gas-phase oxidative-addition pathway from Ru(CH2CHCHCH2)(CO)2 + H2O to RuH(CH2CHCHCH2)(OH)(CO)2 by ωB97X-D3(BJ) -> Hirshfeld charge on the Ru in the first reactant 0.31 e, O-H distance (reacting bond in the second reactant) 0.96 Å, O-H Mayer bond order (reacting bond in the second reactant) 1.00, Hirshfeld charge on the O in the second reactant -0.33 e